DFT results

r²SCAN predicts that Ti<sub>2</sub>V<sub>2</sub>W<sub>3</sub> (R-3m) has a volume-normalized absorption cross section of a small nanosphere in water (400–700 nm) of 12 μm²/μm³ and a volume-normalized absorption cross section of a small nanosphere in water (700–1350 nm) of 4.8 μm²/μm³. r²SCAN gives ordered LaGa<sub>0.5</sub>Al<sub>0.5</sub> (Amm2) a volume-normalized absorption cross section of a small nanosphere in water (400–700 nm) of 19 μm²/μm³ and a volume-normalized absorption cross section of a small nanosphere in water (700–1350 nm) of 6.1 μm²/μm³. r2SCAN+rVV10 gives AgBi<sub>3</sub> (Imm2) a volume-normalized absorption cross section of a small nanosphere in water (400–700 nm) of 12 μm²/μm³ and a volume-normalized absorption cross section of a small nanosphere in water (700–1350 nm) of 3.3 μm²/μm³. r²SCAN gives CaGaAl (C2/m) a volume-normalized absorption cross section of a small nanosphere in water (400–700 nm) of 10 μm²/μm³ and a volume-normalized absorption cross section of a small nanosphere in water (700–1350 nm) of 4.2 μm²/μm³. r²SCAN predicts that Ta4NbIn (C2/m) has a volume-normalized absorption cross section of a small nanosphere in water (400–700 nm) of 12 μm²/μm³ and a volume-normalized absorption cross section of a small nanosphere in water (700–1350 nm) of 4.0 μm²/μm³. r²SCAN gives Sr<sub>2</sub>Cu<sub>3</sub>AuSn<sub>4</sub> (P-4m2) a volume-normalized absorption cross section of a small nanosphere in water (400–700 nm) of 23 μm²/μm³ and a volume-normalized absorption cross section of a small nanosphere in water (700–1350 nm) of 5.8 μm²/μm³. r2SCAN+rVV10 predicts that NdPdScTe<sub>3</sub> (P2<sub>1</sub>/m) has a volume-normalized absorption cross section of a small nanosphere in water (400–700 nm) of 11 μm²/μm³ and a volume-normalized absorption cross section of a small nanosphere in water (700–1350 nm) of 2.2 μm²/μm³. r²SCAN gives SrIn (Pmma) a volume-normalized absorption cross section of a small nanosphere in water (400–700 nm) of 23 μm²/μm³ and a volume-normalized absorption cross section of a small nanosphere in water (700–1350 nm) of 6.4 μm²/μm³. r²SCAN predicts that LaMg4Pd2 (P42/mnm) has a volume-normalized absorption cross section of a small nanosphere in water (400–700 nm) of 24 μm²/μm³ and a volume-normalized absorption cross section of a small nanosphere in water (700–1350 nm) of 4.4 μm²/μm³. r²SCAN gives Ba<sub>2</sub>Au<sub>5</sub>In<sub>3</sub> (P-4m2) a volume-normalized absorption cross section of a small nanosphere in water (400–700 nm) of 25 μm²/μm³ and a volume-normalized absorption cross section of a small nanosphere in water (700–1350 nm) of 5.0 μm²/μm³. r2SCAN+rVV10 predicts that HgGeSe (P2<sub>1</sub>/m) has a volume-normalized absorption cross section of a small nanosphere in water (400–700 nm) of 10 μm²/μm³ and a volume-normalized absorption cross section of a small nanosphere in water (700–1350 nm) of 4.1 μm²/μm³. r²SCAN gives La<sub>3</sub>Ge<sub>4</sub>Si<sub>2</sub> (C2/m) a volume-normalized absorption cross section of a small nanosphere in water (400–700 nm) of 18 μm²/μm³ and a volume-normalized absorption cross section of a small nanosphere in water (700–1350 nm) of 4.3 μm²/μm³. r²SCAN gives Sr<sub>3</sub>Pd<sub>7</sub>Ga<sub>2</sub> (R-3m) a volume-normalized absorption cross section of a small nanosphere in water (400–700 nm) of 21 μm²/μm³ and a volume-normalized absorption cross section of a small nanosphere in water (700–1350 nm) of 6.0 μm²/μm³. r²SCAN gives SrRh<sub>2</sub>Ga<sub>5</sub> (Immm) a volume-normalized absorption cross section of a small nanosphere in water (400–700 nm) of 22 μm²/μm³ and a volume-normalized absorption cross section of a small nanosphere in water (700–1350 nm) of 5.4 μm²/μm³. r²SCAN gives Ta<sub>6</sub>NbRh (Amm2) a volume-normalized absorption cross section of a small nanosphere in water (400–700 nm) of 13 μm²/μm³ and a volume-normalized absorption cross section of a small nanosphere in water (700–1350 nm) of 3.8 μm²/μm³. r²SCAN predicts that Ba<sub>2</sub>ZnGa<sub>3</sub>Al<sub>4</sub> (P-4m2) has a volume-normalized absorption cross section of a small nanosphere in water (400–700 nm) of 10 μm²/μm³ and a volume-normalized absorption cross section of a small nanosphere in water (700–1350 nm) of 5.5 μm²/μm³.